Computed values

| Compound | Space group | System | expt. | Method | Result |
|---|---|---|---|---|---|
| ThCoSb | F-43m, no. 216 | temperature: 900, bands: hse06, carriers: holes, doping: 19 | - | AMSET without the carriers' screening of phonons (r2SCAN's bands fitted to HSE06's, with spin-orbit coupling) | AMSET hole drift mobility at T = 900 K 10 cm2/V·s; μh (AMSET, 900 K, second-best axis) 10 cm2/V·s; POP share of the total hole scattering rate at 900 K (pure crystal) 94 %; polar optical phonon scattering rate of holes in the pure crystal at 900 K 145.1 per ps; hole drift mobility μ computed using AMSET at a carrier density of 10¹⁹ cm⁻³ and 900 K 10 cm2/V·s; p-type conductivity at p = 10¹⁹ cm⁻³ and 900 K (AMSET) 16 S/cm |
| CsGaSnS₄ | P2/c, no. 13 | - | - | r2SCAN+rVV10 | magnetic moment 0.00 μ_B/atom |
| cubic boron monoarsenide | - | - | density = 5.22 g/cm³ | r2SCAN+rVV10 | theoretical density 5.23 g/cm³; formation energy ΔEcp relative to the most competing phases 7 meV/atom; cohesion energy 4.80 eV per atom |
| MgS (magnesium sulphide) | F-43m, no. 216 | temperature: 300, mass of: Mg, mass: 65.4 | - | Boltzmann equation in r2SCAN, with Mg's mass set to 65.4 | κl,avg (300 K, BTE, r2SCAN, mass of one element modified) 30.77 W m-1 K-1; maximum directional κL at 300 K from the r2SCAN phonon Boltzmann transport equation with one element's mass modified 30.77 W m-1 K-1; lattice thermal conductivity along the least conductive direction at 300 K (BTE, r2SCAN, one element's atomic mass modified) 30.77 W m-1 K-1; ratio of κph along the most conductive direction to that along the least conductive at 300 K with one element assigned a different mass (Boltzmann transport, r²SCAN meta-GGA) 1.00; direction-averaged κL at 300 K without isotope scattering (r2SCAN phonon BTE, modified atomic mass for one element) 34.09 W m-1 K-1; mean relative phonon linewidth at 300 K (BTE, r2SCAN, one element's mass changed) 1.22 % |